First-principles data

the reaction MoCp2* + O* → Mo(cyclo[CCHCHCHCH])(Cp)* + OH* on Mo(111) was studied in harmonic transition-state theory on RPBE//rev-vdW-DF2 (remark: an adsorbate's ring lies on the surface, and has nearly left its metal), where its log10 of the backward rate constant in s⁻¹ (300 °C, per site at unit coverages) equals 5.3. the reaction Hf(CpH)(NH2)Cl* → Hf(NH2)Cl* + CpH* on Hf/N-terminated HfN(100) was studied in r2SCAN+rVV10//rev-vdW-DF2 (remark: the same calculation in rev-vdW-DF2 missed its lab check; the barrier may be too low, as DFT didn't follow the whole path), where its activation barrier from the adsorbed reactant equals 1.75 eV. Within optB88-vdW//rev-vdW-DF2, the conversion of Ni(PF3)4(g), 1/2 [AlI3]2(g) and 3/2 H2(g) into NiAl(s), 4 PF3(g) and 3 HI(g) (remark: this method missed its lab check, putting depositions too far uphill) is found to have a reaction free energy with each gas at 1 bar (300 °C) of 0.04 eV and a reaction free energy with each gas at 1 bar (400 °C) of -0.58 eV. A Pt-on-Al substitution in alpha-Al2O3 was studied in r2SCAN, where its distance from the Pt atom to its nearest neighbour, Al (charge -5) equals 2.29 Å and its displacement of the Pt atom from the lattice site (charge -5) equals 1.15 Å.